The band of the rock of CH3 bonded to Si (the lower in wavenumber of 2 such; 3 modes per cell) at the reacting site after the step SiMe3(NMe2) → SiMe3* + NMe2* on bare Cu(100) (1.0 nm² cell) was studied in r²SCAN+rVV10 (remark: not checked against measurements; the product may have lower forms), where its out-of-plane IR intensity per cell equals 0.3 km/mol.
Within rev-vdW-DF2, Al(CH3)3 adsorbed on Al-terminated RuAl(100) precovered with 1.9 PF3 per nm² (1.07 nm² cell) (remark: an adsorbed state may be short-lived) is found to have a shortest bond from adsorbate Al to surface Al of 2.62 angstrom, a shortest interfacial Al–Ru bond, adsorbate Al to surface Ru of 2.64 angstrom, a shortest interfacial C–Al bond, adsorbate C to surface Al of 2.18 angstrom and a longest Al-C bond length in the adsorbate of 2.20 angstrom.